DFT results

We ran r2SCAN on F on O's site next to a vacancy of Si in α-quartz SiO2 (space group P3221) (charge 0, C1 symmetry, local vibrational mode: the highest of 2, mainly a stretch of O-O, in a phonon gap) (remark: its lab check passed, but had no case like this) and found that its harm. freq. is 987 cm^-1, its ¹⁸O-labelled mode wavenumber in the harmonic approximation (label replacing the ¹⁶O of the defect) is 971 cm^-1 and its harmonic LVM frequency (¹⁸O instead of ¹⁶O on one atom 1.48 Å away from the defect oxygen) is 964 cm^-1.
When the band of the Si-H stretch of SiH bonded to Ge and two Si (one mode per cell) at the reacting site after the step SiH2Cl2(g) → SiH2Cl* + Cl* (at two bonded surface atoms (bare Ge and bare Ge)) on otherwise H-covered Si(110) (1.3 nm² cell) is calculated with r2SCAN+rVV10 (remark: the product may have lower forms), the harm. freq. is 2170 cm^-1, the ν_anh (Morse estimate) is 2091 cm^-1 and the harmonic frequency with H replaced by D is 1561 cm^-1.